Relaxed structures from a DFT study of (CH3)3CNH2 adsorbed on Ir(111) precovered with 3.1 acac per nm²

They can include metastable forms and reference structures, such as a clean host or a free molecule. Learned potentials proposed many of the starting structures, and made any amorphous part.

A slab (C25H35Ir150O10), relaxed in rev-vdW-DF2 with the first 100 atoms held:
220
Lattice="13.643 0 0 -6.8215 11.8152 0 0 0 32.5" pbc="T T F"
Ir 1.364 0.788 6
Ir 4.093 0.788 6
Ir 6.821 0.788 6
Ir 9.55 0.788 6
Ir 12.279 0.788 6
Ir 0 3.151 6
Ir 2.729 3.151 6
Ir 5.457 3.151 6
Ir 8.186 3.151 6
Ir 10.914 3.151 6
Ir -1.364 5.514 6
Ir 1.364 5.514 6
Ir 4.093 5.514 6
Ir 6.822 5.514 6
Ir 9.55 5.514 6
Ir -2.729 7.877 6
Ir 0 7.877 6
Ir 2.729 7.877 6
Ir 5.457 7.877 6
Ir 8.186 7.877 6
Ir -4.093 10.24 6
Ir -1.364 10.24 6
Ir 1.364 10.24 6
Ir 4.093 10.24 6
Ir 6.822 10.24 6
Ir 0 0 8.228
Ir 2.729 0 8.228
Ir 5.457 0 8.228
Ir 8.186 0 8.228
Ir 10.914 0 8.228
Ir -1.364 2.363 8.228
Ir 1.364 2.363 8.228
Ir 4.093 2.363 8.228
Ir 6.822 2.363 8.228
Ir 9.55 2.363 8.228
Ir -2.729 4.726 8.228
Ir 0 4.726 8.228
Ir 2.729 4.726 8.228
Ir 5.457 4.726 8.228
Ir 8.186 4.726 8.228
Ir -4.093 7.089 8.228
Ir -1.364 7.089 8.228
Ir 1.364 7.089 8.228
Ir 4.093 7.089 8.228
Ir 6.821 7.089 8.228
Ir -5.457 9.452 8.228
Ir -2.729 9.452 8.228
Ir 0 9.452 8.228
Ir 2.729 9.452 8.228
Ir 5.457 9.452 8.228
Ir 0 1.575 10.456
Ir 2.729 1.575 10.456
Ir 5.457 1.575 10.456
Ir 8.186 1.575 10.456
Ir 10.914 1.575 10.456
Ir -1.364 3.938 10.456
Ir 1.364 3.938 10.456
Ir 4.093 3.938 10.456
Ir 6.822 3.938 10.456
Ir 9.55 3.938 10.456
Ir -2.729 6.301 10.456
Ir 0 6.301 10.456
Ir 2.729 6.301 10.456
Ir 5.457 6.301 10.456
Ir 8.186 6.301 10.456
Ir -4.093 8.665 10.456
Ir -1.364 8.665 10.456
Ir 1.364 8.665 10.456
Ir 4.093 8.665 10.456
Ir 6.821 8.665 10.456
Ir -5.457 11.027 10.456
Ir -2.729 11.027 10.456
Ir 0 11.027 10.456
Ir 2.729 11.027 10.456
Ir 5.457 11.027 10.456
Ir 1.364 0.788 12.684
Ir 4.093 0.788 12.684
Ir 6.821 0.788 12.684
Ir 9.55 0.788 12.684
Ir 12.279 0.788 12.684
Ir 0 3.151 12.684
Ir 2.729 3.151 12.684
Ir 5.457 3.151 12.684
Ir 8.186 3.151 12.684
Ir 10.914 3.151 12.684
Ir -1.364 5.514 12.684
Ir 1.364 5.514 12.684
Ir 4.093 5.514 12.684
Ir 6.822 5.514 12.684
Ir 9.55 5.514 12.684
Ir -2.729 7.877 12.684
Ir 0 7.877 12.684
Ir 2.729 7.877 12.684
Ir 5.457 7.877 12.684
Ir 8.186 7.877 12.684
Ir -4.093 10.24 12.684
Ir -1.364 10.24 12.684
Ir 1.364 10.24 12.684
Ir 4.093 10.24 12.684
Ir 6.822 10.24 12.684
Ir 2.731 0.006 14.896
Ir 5.448 0.038 14.931
Ir 8.179 0.012 14.906
Ir 10.905 0.001 14.894
Ir -1.345 2.373 14.929
Ir 1.361 2.375 14.918
Ir 4.094 2.356 14.921
Ir 9.549 2.377 14.927
Ir -2.721 4.723 14.945
Ir 0.004 4.738 14.908
Ir 2.715 4.729 14.935
Ir 5.45 4.719 14.908
Ir 8.184 4.724 14.929
Ir -1.378 7.089 14.901
Ir 1.362 7.12 14.935
Ir 4.078 7.059 14.925
Ir 6.811 7.057 14.908
Ir 9.551 7.081 14.894
Ir 5.452 9.427 14.87
Ir 8.183 9.45 14.877
Ir -2.728 9.48 14.88
Ir -0.002 9.471 14.894
Ir 2.718 9.461 14.934
Ir -6.804 11.807 14.907
Ir 6.832 2.373 14.959
Ir -4.083 8.678 17.019
Ir -1.393 8.694 17.039
Ir 5.461 10.979 17.036
Ir -0.026 1.519 17.096
Ir 2.698 1.552 17.102
Ir 5.459 1.593 17.125
Ir 10.944 1.59 17.056
Ir 1.374 3.89 17.095
Ir 4.089 3.927 17.089
Ir 9.591 3.924 17.138
Ir 6.883 3.954 17.116
Ir -2.704 6.32 17.109
Ir 2.716 6.327 17.125
Ir 8.215 6.348 17.125
Ir -0.013 6.357 17.093
Ir 4.136 8.633 17.067
Ir 6.784 8.628 17.056
Ir 1.356 8.717 17.126
Ir -5.501 10.92 17.089
Ir -0.042 11.025 17.11
Ir 2.822 11.027 17.087
Ir 8.232 1.494 17.223
Ir -1.292 3.972 17.238
Ir -2.776 11.037 17.235
Ir 5.458 6.248 17.251
C 2.556 1.101 19.136
O 0.984 3.837 19.089
C 4.41 4.12 19.135
C -0.004 5.98 19.143
O -4.957 10.65 19.063
C 0.386 11.259 19.142
C -3.812 11.432 19.148
O 2.767 11.473 19.05
C 8.433 0.407 19.15
O 0.125 1.251 19.181
O 5.446 1.911 19.231
O 9.323 4.061 19.236
C -0.264 4.448 19.159
O 6.706 4.422 19.151
C 5.508 5.215 19.159
C 8.479 6.342 19.224
O 2.392 6.355 19.227
O -2.808 6.773 19.247
O 1.187 8.969 19.257
H 3.24 1.711 19.736
H 3.492 4.441 19.651
H -0.81 6.515 19.661
H 7.619 6.825 19.689
C -3.951 7.039 19.706
H -0.432 11.756 19.673
C 1.217 1.218 19.784
C 4.98 2.918 19.816
C 8.624 4.951 19.796
C 1.29 6.255 19.811
C 0.716 9.987 19.82
H -2.436 10.062 20.102
H 9.404 1.983 20.236
H -1.343 2.869 20.184
C 8.515 1.349 20.332
C -1.124 3.938 20.305
H -2.072 4.49 20.333
C 5.348 6.192 20.321
H 4.323 6.578 20.286
H 6.012 7.063 20.269
C -2.92 11.026 20.308
H 7.624 1.986 20.38
H -4.607 8.882 20.488
H -2.145 11.784 20.47
C -4.083 7.98 20.857
H -3.515 10.929 21.235
H 8.601 0.766 21.27
C 1.156 1.294 21.282
C 4.991 2.883 21.323
H -0.6 4.083 21.271
C 8.431 4.771 21.284
H 5.495 5.689 21.295
C 1.33 6.314 21.312
H -3.101 8.264 21.255
C 0.482 9.877 21.304
H 8.18 3.73 21.511
H -0.514 9.43 21.466
H 0.134 1.116 21.636
H 1.464 2.313 21.572
H 1.856 0.588 21.749
H 5.241 1.88 21.694
H 4.015 3.202 21.718
H 5.741 3.597 21.695
H 1.374 5.275 21.685
H 7.662 5.444 21.68
H 0.417 6.77 21.719
H 2.222 6.85 21.661
H 8.938 7.541 21.651
H 9.389 4.998 21.784
H 1.233 9.223 21.763
H 0.486 10.862 21.787
